Computed values

formula  theory  remark  result
vacancy of Pd in free-standing monolayer PdS2 (pentagonal)  rev-vdW-DF2  -  lowest-energy charge state for a mid-gap Fermi level 0.00 e
Fe adatom on a freestanding 2H-MoSe2 monolayer  hybrid DFT (HSE06)  -  lowest-energy charge state for a mid-gap Fermi level 1 e; highest thermodynamically stable charge state 1 e; minimum stable charge state 0.00 e
Te-site S in free-standing 2H-WTe2 single layer  rev-vdW-DF2  -  lowest-energy charge state for a mid-gap Fermi level 0.00 e
B_i (intralayer) in free-standing monolayer 1T-SnS2  hybrid DFT (HSE06)  a further charge may be stable; a charge is only barely stable  lowest-energy charge state for a mid-gap Fermi level 1 e; highest thermodynamically stable charge state 2 e; minimum stable charge state 0.00 e